Simulation summary

DFT (PBE) predicts that CdF₄Sr (R-3m) has an electron band mass of 0.54 m0.